Cs2PdF6 in Fm-3m by SCAN+rVV10 => formation enthalpy -2.42 eV/atom